According to PBEsol, a neutral iodine vacancy (V_I) in tetragonal PrBi2O4I in P4/mmm, No. 123 (32-atom cell) has a mean outward shift of the defect site's first shell of neighbours of -0.002 Å and a largest shift of a host atom of 0.028 Å.

At the r2SCAN level, a neutral rhodium-on-copper antisite (Rh_Cu) (next to 6 Cu, 4 Pt and 2 Rh) in tetragonal RhPt2Cu5 in I4/mmm, No. 139 (32-atom cell) shows a density of states within about 0.4 eV of the Fermi level of 0.803 states/eV per atom.

According to PBEsol+SOC, the (110) face of tetragonal Li4UO5 in I4/m, No. 87 (14.2 Å film) has an ionization potential of 5.16 eV.

At the r2SCAN level, cubic WPt12 in Im-3, No. 204 shows a formation energy of -0.07 eV/atom.

According to evGW0@r²SCAN, Fe substituting for Zn (4-fold site) in Zn2TiO4 in P4322 (1 in 8) (remark: doubtful) has a calculated widest gap near the Fermi level of 2.809 eV. As measured, undoped Zn2TiO4 (cubic inverse spinel, Fd-3m) has an optical gap of 3.44 eV (direct Tauc plot, phase assigned within multiphase powder, diffuse reflectance Tauc plot).

At the HSE06 level, the (101) surface of CoAuSn4 in P4/mmm (11.1 Å film) (remark: doubtful: it includes the strain energy of another functional's geometry) shows a surface energy of 0.50 J/m2.

At the r2SCAN level, the (111) surface of Sc2Rh6B in Fm-3m (4.6 Å film) shows a calculated band gap of 0.00 eV.

According to HSE06, a neutral titanium-on-strontium antisite (Ti_Sr) (site 2 of 2) in trigonal Sr3Ta2TiO9 in P-3m1, No. 164 (45-atom cell) has a density of states within about 0.4 eV of the Fermi level of 0.185 states/eV per atom.

According to HSE06, the (100) face of monoclinic Pb2HgS3 in C2/m, No. 12 (12.0 Å film) has an electron affinity of 3.15 eV.

At the LDA level, tantalum at the silver position (Ta_Ag) in trigonal AgAlS2 in P3m1, No. 156 (1 in 9) (remark: doubtful: the moment doesn't fit the electron count, so bands are partly filled on this k-mesh) shows a net spin moment of the cell of 1.851 μB and a largest spin moment on one atom of 0.781 μB.

At the optB88-vdW level, a neutral H interstitial in Pt2SSe3 in P3m1 (24-atom cell, from the pure elements) (remark: doubtful: it includes the strain energy of another functional's geometry) shows a formation energy of 0.85 eV.

At the HSE06 level, the (100) surface of KNa2P in Pmmn (9.8 Å film) shows a calculated band gap of 0.70 eV.

At the MACE-MPA-0 (machine-learned potential) level, monoclinic CoAg3TiAl3 in P2, No. 3 shows a shear modulus (Hill average) of 20.05 GPa, a Young's modulus (Hill average) of 56.67 GPa, a highest zone-centre vibration of the computed cell of 303.6 cm⁻¹, a Poisson's ratio (Hill average) of 0.413, a longitudinal speed of sound in a polycrystal of 4.466 km/s and a transverse speed of sound in a polycrystal of 1.718 km/s.

According to r²SCAN+rVV10, cadmium at the thallium position (Cd_Tl) in a sheet of CaTlI3 (1 in 6) (remark: doubtful: it includes the strain energy of another functional's geometry) has a substitution energy of 1.35 eV.

According to PBEsol, the (010) face of monoclinic La3In2Ga2 in C2/m, No. 12 (6.2 Å film) has a density of states within about 0.2 eV of the Fermi level of 1.005 states/eV per atom.

According to SevenNet-l3i5 (machine-learned potential), rubidium at the barium position (Rb_Ba) (next to 6 Ba, 3 Pt and 4 Si) in orthorhombic Ba2PtSi in Amm2, No. 38 (1 in 16) (remark: doubtful: it relaxed to a cell whose proportions differ from the given one's by over 8%) has a substitution energy of 0.89 eV.

According to SOGGA, Ag substituting for Cu in VCuGa2 in P4/mmm (1 in 8) has a density of states within about 0.4 eV of the Fermi level of 0.469 states/eV per atom.

According to EAM (force field), tetragonal WPd2Ag in P4/mmm, No. 123 has a volume of 16.4 Å³/atom.

At the HSE06 level, selenium at the oxygen position (Se_O) (next to 1 W) in huanzalaite (MgWO4) (1 in 16) shows a lattice constant a of 4.906 Å, a lattice constant b of 6.221 Å, a lattice constant c of 4.887 Å, a mean distance from the doped site to its nearest neighbour of 2.288 Å and a change in volume per atom of 12.87 %.

At the PET-OMat-S (machine-learned potential) level, triclinic Sn3Ge6Si14P in P1, No. 1 (far pair) shows an interaction energy of the pair (negative for attraction) of 0.628 eV.

At the BLYP level, the (100) face of tetragonal KNaMoO2F4 in P4/nmm, No. 129 (9.0 Å film) shows an electron affinity of 4.81 eV.

According to HSE06+D3(BJ), phosphorus at the selenium position (P_Se) (6-fold site) in rhombohedral Sb2Se2Te in R3m, No. 160 (1 in 14) (remark: doubtful: it includes the strain energy of another functional's geometry) has a substitution energy of 1.28 eV.

At the r2SCAN level, trigonal YScPt in P31m, No. 157 shows a density of states within about 0.4 eV of the Fermi level of 0.933 states/eV per atom.

According to rVV10, bismuth at the selenium position (Bi_Se) (site 2 of 3) in a sheet of PdSe6I2 (1 in 24) (remark: doubtful: a missing or small moment may come from starting with too little spin, or none) has a work function of 5.05 eV.

According to r2SCAN, the (110) surface of Mn4CuAl5 in P4/mmm (7.8 Å film) has a magnetic moment of 1.31 μB/atom.

According to LDA, a neutral As vacancy (site 2 of 2) in Ga4As3Sb in Pmm2 (32-atom cell, from the pure elements) (remark: doubtful: it includes the strain energy of another functional's geometry) has a formation energy of 3.30 eV.

At the HSE06 level, the (110) face of cubic Cs2TlMnCl6 in Fm-3m, No. 225 (7.5 Å film) shows an electron affinity of 5.25 eV.

According to HSE06, trigonal InSnCrF6 in P3, No. 143 has a calculated band gap of 3.61 eV.

At the PBEsol level, CrIr2Rh in I4/mmm shows a calculated band gap of 0.00 eV.

At the r2SCAN level, triclinic Pd5Se in P-1, No. 2 shows an elastic Debye temperature of 247.6 K.

At the SevenNet-l3i5 (machine-learned potential) level, arsenic at the silicon position (As_Si) (site 2 of 4) in monoclinic ordered Sn0.2Si0.8 in C2/c, No. 15 (1 in 24) shows a substitution energy of 0.03 eV.

According to MN15, copper at the tin position (Cu_Sn) in rhombohedral SnZrCl6 in R-3, No. 148 (1 in 4) has a net spin moment of the cell of 1 μB and a largest spin moment on one atom of 0.591 μB.